First-principles data

Compound & Symmetry & System & Functional & Remark & Result \\
\hline
Ir & Fm-3m & freestanding nanowire (growth direction [110], diameter 0.82 nm), 10-atom repeat unit, axial transport at 300 K & PBEsol + non-self-consistent spin-orbit coupling on rescaled r2SCAN geometries & not checked against measurements; functionals differ widely on its moments & ballistic conductance 9.33 G₀; ballistic conductance per cross-sectional area 1.39 ×10¹⁵ S/m²; ratio to the bulk's ballistic conductance per area 0.717; ratio to the bulk's conductivity (at the same constant relaxation time) 0.285 \\
*IrH(PF3)4 → *Ir(PF3)4 + *H on the Al/Ir-terminated IrAl(110) facet & - & - & r2SCAN+rVV10//rev-vdW-DF2 & this method puts whole depositions too far uphill & reaction energy (each species adsorbed separately) -1.56 eV \\
vacuum-separated HfO2 (011) slab containing 8 cation planes and constructed from the non-centrosymmetric orthorhombic structure (space group Pca2_1) & - & polar axis along c, under -1.5% biaxial strain, clean surfaces labeled by the as-cut polarization & PBEsol on r2SCAN+rVV10 geometries & not checked against measurements & energy of the equally strained crystal that it was cut from relative to the bulk monoclinic (P21/c) phase without strain 78.7 meV per cation \\
a 4-atom Al cluster on bare WC(0001), ending in W & - & unreacted with the surface & r2SCAN+rVV10 & this method missed its lab check; a larger cell may hold a lower, longer shape & energy of the heaped or upright form less the flat-lying form 1.69 eV \\
H2O adsorbate on the clean (0001) surface of titanium & - & not dissociated, surface concentration 0.84E14 cm-2 & r2SCAN+rVV10 & this method missed its lab check; the slab's magnetism is unchecked; the slab's magnetism is probably much exaggerated; at best metastable, as a reacted form is lower in r2SCAN+rVV10 & adsorption energy (negative if bound) -0.70 eV \\
SiF(CH3)3 adsorbed on Pt(111) & - & - & r2SCAN+rVV10//rev-vdW-DF2 & the same calculation in rev-vdW-DF2 missed its lab check on binding energies & harmonic free energy of adsorption at 10 Pa (200 °C) 0.49 eV; harmonic free energy of adsorption at 10 Pa (300 °C) 0.71 eV; harmonic free energy of adsorption at 10 Pa (400 °C) 0.93 eV \\
Ti3Al & P63/mmc & antisite disorder, long-range order parameter 0.75, where 1 is ordered and 0 random, atoms at rest, averaged over directions & r2SCAN + Kubo-Greenwood on PBEsol geometries & not checked against measurements; unreliable and perhaps mostly an artifact, as the method gives even the perfect crystal a sizable resistivity; the host has few or slow carriers, so it may be off severalfold & residual resistivity 202 μΩ cm \\
polar orthorhombic (Pca21) HfO2 with La on 12.5% of the cation sites and compensating vacancies on 3.12% of the O sites & - & (111) film at 0% biaxial strain, one quasi-random Hf28La4O62 cell, single domain, axis 1 the long one and 3 along the polarization as counted from fluorite & r2SCAN+rVV10 & not checked against measurements & elastic constant C11 322 GPa; elastic constant C22 368 GPa; elastic constant C33 373 GPa; elastic constant C23 135 GPa; elastic constant C13 127 GPa; elastic constant C12 130 GPa \\
gaseous TaCl3 & - & name: tantalum trichloride & ωB97M-V//ωB97X-D3(BJ) & a ground state's spin is unsure; spin-contaminated & ground-state spin multiplicity 1 \\
wurtzite AlN & - & interstitial C, charge +2, C3v symmetry, atom: the defect's C, with 1 N and 1 Al as neighbours & r2SCAN meta-GGA & - & bond angle N-C-Al 180 degrees \\
gas-phase dissociative electron attachment e⁻ + BH2(NEt2) → BH(NEt2) + H⁻ & - & - & B2GP-PLYP-D3(BJ)//ωB97X-D3(BJ) & not checked against measurements & thermochemical threshold energy at 0 K 3.94 eV \\
SnCl4(OH2) → SnCl3(OH2) + Cl (gas phase) & - & - & ωB97M-V//ωB97X-D3(BJ) & not checked against measurements & bond dissociation energy at 0 K 3.47 eV \\